Computed values

crystal & space group & theory & result \\
\hline
MnFe$_2$Sb$_2$(PO$_4$)$_6$ & R$\bar{3}$ & r²SCAN+U & volume scaling exponent of the magnetic moment 0.02; bulk modulus 68.7 GPa \\
AgInCr$_4$S$_8$ & F$\bar{4}$3m & HSE & calculated E$_g$ 1.29 eV \\
C14H10ClNO2 & P-1 & r²SCAN+rVV10 shifted to the HSE06 gap & n (λ = 589 nm, E at 33° to c) 1.68; refractive index at 589 nm for light polarized at 21° to b 1.87; n(589 nm) at 49° from the a axis 1.96 \\
Pb$_2$VO$_2$(SeO$_3$)$_2$Cl & P2$_1$ & r²SCAN + SOC & SOC-induced valence-band spin splitting 2 meV; conduction-band spin splitting Δ$_c$ 0.00 meV \\